Calculated properties

cubic CaAg2In (Fm-3m) was studied in r2SCAN+SOC, where its density of electronic states g(E) within roughly 0.2 eV on either side of the Fermi level equals 0.411 states/eV per atom.

orthorhombic CdAlB4 (Immm) was studied in MVS, where its density of electronic states g(E) within roughly 0.2 eV on either side of the Fermi level equals 0.133 states/eV per atom.

Within TPSS, rhombohedral AuBiTe2 (R-3m) (in the InBiTe2 lattice) is found to have a density of electronic states g(E) within roughly 0.2 eV on either side of the Fermi level of 0.451 states/eV per atom and a ⟨vF⟩ of 6.108 10⁵ m/s.

orthorhombic CaZnAuAl (Cmc21) was studied in DFT (PBEsol), where its density of electronic states g(E) within roughly 0.2 eV on either side of the Fermi level equals 0.407 states/eV per atom, its Hill shear modulus equals 32.52 GPa, its Young's modulus E in the Hill approximation equals 85.03 GPa, its Poisson's ratio (Voigt–Reuss–Hill average) equals 0.307, its longitudinal sound velocity vl (polycrystalline) equals 4.060 km/s and its shear sound speed (polycrystalline) equals 2.142 km/s.

orthorhombic MnNi5 (Cmmm) was studied in MS-B86bl, where its density of electronic states g(E) within roughly 0.2 eV on either side of the Fermi level equals 0.629 states/eV per atom, its spin polarisation in the vicinity of the Fermi level equals -45.67 % and its maximum local spin moment equals 3.531 μB.

Within DFT (LDA), tetragonal Y4Ru3In (P4/mmm) is found to have a density of electronic states g(E) within roughly 0.2 eV on either side of the Fermi level of 0.569 states/eV per atom.

Within DFT (PBEsol), tetragonal La2NiP2 (I4/mmm) is found to have a density of electronic states g(E) within roughly 0.2 eV on either side of the Fermi level of 0.291 states/eV per atom.

tetragonal BaCaLa2Rh (P4/mmm) was studied in optB88-vdW, where its density of electronic states g(E) within roughly 0.2 eV on either side of the Fermi level equals 1.128 states/eV per atom, its Hill shear modulus equals 17.37 GPa, its Young's modulus E in the Hill approximation equals 45.35 GPa, its elastic modulus C11 equals 73.97 GPa, its elastic modulus C12 equals 25.54 GPa and its elastic modulus C13 equals 21.33 GPa.